Calculated properties

## Mn$_3$SnN [Pm$\bar{3}$m], S dopant on a N site, 1/7 substitution
PBEsol results
substitution energy: 1.85 eV